crystal & system & method & remark & ground-state IAO charge of Ge [e] \\
\hline
Ge(001) with an overlayer of GeO2 & Ge atom (bonded to 1 H at 1.51 Å, 1 O at 1.76 Å and 2 Ge at 2.43 to 2.45 Å; 0.9 Å into the Ge from the interface) in a stack & HSE & one small model of the interface & 0.62 \\